rutile (titanium(IV) oxide), Tc substitutional on Ti, charge 0, spin 3/2, about D2h symmetry, nucleus: Ti with 6 O at 1.92 to 1.99 Å, 3.57 Å from the atom with the most spin, mean of 4 alike; PBEsol on HSE06 geometries (remark: hardly checked against measurements for such a metal); ⁴⁷Ti isotropic hyperfine coupling constant: -1.03 MHz; dipolar hyperfine constant T for ⁴⁷Ti (A∥ = a_iso + 2T): -0.25 MHz
Ge (germanium), P substitutional complexed with a Bi substitutional, net magnetization 0 μB (q = +2), 1 μB (q = +1); DD-r2SCAN (remark: one charge is never the lowest (negative U); the pair isn't bound at some charges; such values missed their lab check); E_abs for electron photoemission to the conduction band from q = +1 (vertical): 0.69 eV